Computed values

When RbCuMoBr6 [C2] is calculated with r2SCAN+U+rVV10, the E_f is -0.94 eV/atom. We ran r2SCAN+rVV10 on trigonal Cs2GdScS4 [P-3m1] and found that its E_f is -2.06 eV/atom. We ran r2SCAN on hexagonal Ba5Nb3O3F20 [P6_3/m] and found that its E_f is -3.68 eV/atom. We ran r2SCAN+rVV10 on hexagonal NdTbH2I4 [P-6m2] and found that its E_f is -1.43 eV/atom. We ran r2SCAN on trigonal ordered Ba0.5Ca0.5MgIn [P-3m1] and found that its E_f is -0.42 eV/atom. When monoclinic BaPdIO6 [C2] is calculated with r2SCAN, the E_f is -1.11 eV/atom. When monoclinic Sc2Ti4Cu3N3 [C2/c] is calculated with r2SCAN, the E_f is -1.09 eV/atom. When CaMgAg2 [P4/mmm] is calculated with r2SCAN, the E_f is -0.23 eV/atom.